compound & space group & case & method & remark & result \\
\hline
bare Cu(111) & - & band of the rock of CH3 bonded to Si (the 3rd highest in wavenumber of 3 such; one mode per cell) at the reacting site after the step SiMe3(NMe2) → SiMe3* + NMe2*, 0.9 nm² cell & PBEsol & such values missed their lab check in r2SCAN+rVV10; the product may have lower forms & harmonic wavenumber 657 cm-1 \\
the aqueous cleavage of the Ta-O bond of TaO(OH)2-OTaO(OH)2 (a cluster model of Ta2O5) by HF & - & 4 further explicit waters, etchant at 1 mol/L, a path on which the metal first binds the new group & ωB97M-V/SMD//B3LYP-D4 & this method missed its lab check; the change with temperature is unreliable; the vibrations don't confirm a saddle; the metal has fewer neighbors than in many solids, so may react far more easily than its film; the metal may hold too few waters; ωB97M-V's barriers on metals are below measured ones; forms with a further bridge, which can be much lower, were left out & Gibbs energy barrier at 80 °C (largest rise from the reactants or any minimum reached first) 66.9 kJ/mol; log10 of the Eyring rate per bond in s⁻¹ (80 °C, 1 mol/L of etchant) 3.0 \\
zinc-blende SiGe & F-43m & defect pair of a Si vacancy and Sn incorporated on the Ge sublattice (V$_{Si}$–Sn$_{Ge}$), an ordered alloy, charge -1, spin 1/2, about Cs symmetry, nucleus: Ge with 3 Si at 2.39 to 2.45 Å and 1 Sn at 3.02 Å, with the most spin, mean of 2 alike & PBEsol on HSE06 geometries & sensitive to the k-mesh; the isotropic part lacks core polarization & isotropic ⁷³Ge hyperfine coupling a -60.0 MHz; axial ⁷³Ge hyperfine coupling b (A∥ = a + 2b) -5.72 MHz \\
Al(C$_2$H$_5$)$_3$* → Al(C$_2$H$_5$)$_2$* + C$_2$H$_5$* on the (110) face of IrAl, Al/Ir-terminated, with 2.9 CH$_2$CHCH$_2$ nm⁻² preadsorbed & - & simulation cell of 1.02 nm² in the surface plane & harmonic transition-state theory on r2SCAN+rVV10//rev-vdW-DF2 & the same calculation in rev-vdW-DF2 missed its lab check on clean surfaces' barriers; an adsorbed state may be short-lived; it may split as it lands; the barrier may be too high, as the path starts above the reactants' lowest state; the layer rearranges into a higher form than its reference, and a lower one may exist; no saddle was found on the path; may be too fast, as any rise to the separated fragments isn't counted & log10 of the forward rate constant in s⁻¹ (200 °C) 2.8; log10 of the forward rate constant in s⁻¹ (300 °C) 4.5; log10 of the forward rate constant in s⁻¹ (400 °C) 5.6 \\
amorphous In-Zn oxide (In:Zn = 5:1) & - & O atom (bonded to 2 In and 2 Zn; 2.97 Å from the defect) at interstitial H (charge -1; as H on metal; nearest metals Zn at 1.7 Å, In at 2.0 Å, Zn at 2.5 Å, Zn at 3.2 Å and In at 3.3 Å) & LAK on r2SCAN geometries & such values missed their lab check; a learned potential made the glass; usually not the lowest form at this charge & quadrupole coupling C_Q of ¹⁷O 1.00 MHz \\
reaction Rh(C2H4)2(acac)* → Rh(C2H4)2* + acac* on Rh(111) precovered with 5.7 NH per nm² & - & 1.57 nm² cell, acac: acetylacetonate & optB88-vdW//rev-vdW-DF2 & the same calculation in rev-vdW-DF2 missed its lab check on clean surfaces' barriers; the barrier may be far too high, as the path may not begin at the reactant's lowest pose; it binds differently on the clean surface & energy of the transition state less that on the clean surface, both relative to the gas 1.78 eV \\
normal Ga-O bond in the near-interface region of Al$_2$O$_3$ on GaN(0001) & - & 0.1 Å into the amorphous Al2O3 from interface 1, the Ga face, (0001), of GaN against Al2O3, total charge 0, reaction: Ga-O + H2O → Ga-OH + H-O & HSE06 & one path at one site in one model; an end point may not be fully relaxed; the path dips below its start; not checked against measurements & reaction energy (final less initial state) -0.07 eV \\
amorphous Si$_3$N$_4$ with NH$_2$ and NH surface densities of 4.3 and 4.3 nm⁻² & - & etch step (*N)3Si(NH2) + HF(g) → (*N)2SiF(NH2) + *NH (HF breaking the Si-N back bond, with a neighbouring group of the surface as the proton's relay), Si center with Si-N distances of 1.72, 1.75, 1.77 and 1.77 Å before reaction, 1.77 Å bond cleaved, 1.16 nm² simulation cell & HSE06-D3(BJ)//r2SCAN+rVV10 & r2SCAN+rVV10 missed its lab check on barriers; a barrierless path may exist; a higher saddle may lie on the way; its edge-sharing tetrahedra may be unusually reactive; one patch of a glass that a learned potential made; one site of one small amorphous model; the saddle covers only a later part of the step; the saddle covers only part of the step; the surface is metastable, as it has a lower form & reverse barrier 2.29 eV \\